DFT results

1. Al (aluminum) (Fm-3m), suspended 2.41 nm diameter [111]-oriented nanowire, 199-atom repeat unit: r2SCAN bond deficit of the ideal cut normalised to the bulk bond count (r_cut = 3.38 Å) 12 %, fraction of undercoordinated atoms in the ideal bulk-cut structure 39 %
2. RuSi (ruthenium monosilicide) (Pm-3m), suspended 0.87 nm diameter [111]-oriented nanowire, Ru12Si12 per period, 24 atoms in total: r2SCAN bond deficit of the ideal cut normalised to the bulk bond count (r_cut = 3.03 Å) 29 %, fraction of undercoordinated atoms in the ideal bulk-cut structure 75 %
3. ZrSi2 (zirconium disilicide) (Cmcm), suspended 0.93 nm diameter [100]-oriented nanowire, Zr5Si10 per period, 15 atoms in total: r2SCAN bond deficit of the ideal cut normalised to the bulk bond count (r_cut = 3.27 Å) 26 %, fraction of undercoordinated atoms in the ideal bulk-cut structure 73 %